r2SCAN gives monoclinic LiPuO$_{4}$ in P2$_{1}$/c a CBM effective mass of 3.80 mₑ.
r2SCAN+rVV10 predicts that KAgOsBr6 in P312 has a CBM effective mass of 1.90 mₑ.
r2SCAN gives tetragonal BiCu$_{2}$AlS$_{4}$ in I-42m a CBM effective mass of 0.84 mₑ.
r2SCAN+rVV10 gives Cs2EuMgSb2 in P-4m2 a CBM effective mass of 0.36 mₑ.
r2SCAN predicts that triclinic Gd$_{4}$Hf$_{3}$O$_{12}$ in P-1 has a CBM effective mass of 2.10 mₑ.
r2SCAN+rVV10 predicts that Cs₂RbK₂CuSb₂ in R-3m has a CBM effective mass of 0.25 mₑ.
r2SCAN+rVV10 predicts that orthorhombic PbSmCuSe$_{3}$ in Cmcm has a CBM effective mass of 0.57 mₑ.
r2SCAN predicts that LiCdNbO4 in Cmcm has a CBM effective mass of 0.76 mₑ.
r2SCAN gives Cs2RbGaF6 in Fm-3m a CBM effective mass of 0.46 mₑ.
r2SCAN+rVV10 predicts that tetragonal Li$_{2}$InAlTe$_{4}$ in I-4 has a CBM effective mass of 0.57 mₑ.
r2SCAN gives rhombohedral Na$_{4}$Sc$_{3}$NpS$_{8}$ in R-3m a CBM effective mass of 0.77 mₑ.
r2SCAN+U gives monoclinic CsNiPdF$_{6}$ in C2 a CBM effective mass of 28.00 mₑ.
r2SCAN+rVV10 predicts that Pt3P2S8 in P-3m1 has a CBM effective mass of 0.73 mₑ.
r2SCAN+U predicts that spinel zinc ferrite has a CBM effective mass of 2.30 mₑ.
r2SCAN+rVV10 predicts that Na2AgInBr6 in R3 has a CBM effective mass of 0.43 mₑ.
r2SCAN gives orthorhombic RbKZnH$_{4}$ in Cmcm a CBM effective mass of 0.62 mₑ.
r2SCAN+rVV10 gives cubic Au$_{3}$TaTe$_{4}$ in P-43m a CBM effective mass of 1.40 mₑ.
r2SCAN predicts that tetragonal MgZnO$_{2}$ in I-42d has a CBM effective mass of 0.31 mₑ.
r2SCAN+rVV10 gives monoclinic C$_{18}$H$_{8}$S$_{6}$ in P2$_{1}$/c a CBM effective mass of 4.30 mₑ.
r2SCAN+rVV10 gives monoclinic RbLiNpSe$_{3}$ in P2$_{1}$/m a CBM effective mass of 22.00 mₑ.
r2SCAN gives monoclinic La$_{2}$Fe$_{2}$O$_{5}$S$_{2}$ in C2/m a CBM effective mass of 0.98 mₑ.
r2SCAN+rVV10 gives monoclinic Ca$_{4}$S$_{3}$Cl$_{2}$ in C2/m a CBM effective mass of 0.62 mₑ.
r2SCAN+rVV10 gives monoclinic SrCaSn$_{2}$Te$_{4}$ in P2/m a CBM effective mass of 0.30 mₑ.
r2SCAN gives hexagonal Gd$_{3}$CuGeS$_{7}$ in P6$_{3}$ a CBM effective mass of 1.70 mₑ.